First-principles data

| Compound | Space group | Functional | Remark | Result |
|---|---|---|---|---|
| Na3LaOs2Si2O12 | Pn-3 | HSE06 hybrid DFT | - | maximum on-site magnetic moment 1.35 Bohr magnetons; J_s 0.00 T; energy of the lowest non-ferromagnetic order relative to the ferromagnetic state -64 meV per magnetic atom |
| Co5Si3 | P63/mcm | r2SCAN meta-GGA | - | maximum on-site magnetic moment 1.06 Bohr magnetons; J_s 0.63 T; absolute spin polarisation at the Fermi level 53 %; energy of the lowest non-ferromagnetic order relative to the ferromagnetic state 31 meV per magnetic atom |
| IrOsTa | Imm2 | r2SCAN meta-GGA | the magnetic order is undecided | maximum on-site magnetic moment 0.13 Bohr magnetons; J_s 0.04 T; absolute spin polarisation at the Fermi level 1 %; energy of the lowest non-ferromagnetic order relative to the ferromagnetic state 0.6 meV per magnetic atom |
| Ti4Hf3K5Te14 | P-3m1 | r2SCAN meta-GGA | the magnetic order is undecided | maximum on-site magnetic moment 0.99 Bohr magnetons; J_s 0.05 T; absolute spin polarisation at the Fermi level 64 %; energy of the lowest non-ferromagnetic order relative to the ferromagnetic state 0.0 meV per magnetic atom |
| Al3MnGe | P1 | r2SCAN meta-GGA | the magnetic order is undecided | maximum on-site magnetic moment 3.05 Bohr magnetons; J_s 0.11 T; absolute spin polarisation at the Fermi level 0.00 %; energy of the lowest non-ferromagnetic order relative to the ferromagnetic state -23 meV per magnetic atom |
| NbMn2 | I4/mmm | r²SCAN+rVV10 | - | maximum on-site magnetic moment 3.48 Bohr magnetons; J_s 0.00 T; absolute spin polarisation at the Fermi level 0.00 %; energy of the lowest non-ferromagnetic order relative to the ferromagnetic state -114 meV per magnetic atom |
| Co3V5Y | P3m1 | r2SCAN meta-GGA | the magnetic order is undecided | maximum on-site magnetic moment 1.46 Bohr magnetons; J_s 0.06 T; absolute spin polarisation at the Fermi level 21 % |
| FeNiSmCaO6 | Pc | HSE06 hybrid DFT | 4f moments left out | maximum on-site magnetic moment 2.90 Bohr magnetons; J_s 0.54 T; energy of the lowest non-ferromagnetic order relative to the ferromagnetic state 38 meV per magnetic atom |
| Mg2Y2BaC3 | P21/m | r2SCAN meta-GGA | the magnetic order is undecided | maximum on-site magnetic moment 0.03 Bohr magnetons; J_s 0.01 T; absolute spin polarisation at the Fermi level 9 % |
| FeTlO3 | R3c | r²SCAN+U | - | maximum on-site magnetic moment 3.95 Bohr magnetons; J_s 0.00 T; energy of the lowest non-ferromagnetic order relative to the ferromagnetic state -188 meV per magnetic atom |
| GaCuTi6 | Pmna | r2SCAN meta-GGA | the magnetic order is undecided | maximum on-site magnetic moment 0.34 Bohr magnetons; J_s 0.00 T; absolute spin polarisation at the Fermi level 0.00 %; energy of the lowest non-ferromagnetic order relative to the ferromagnetic state -2 meV per magnetic atom |
| Cu2V2La | P-3m1 | r2SCAN meta-GGA | the magnetic order is undecided | maximum on-site magnetic moment 1.24 Bohr magnetons; J_s 0.05 T; absolute spin polarisation at the Fermi level 1 % |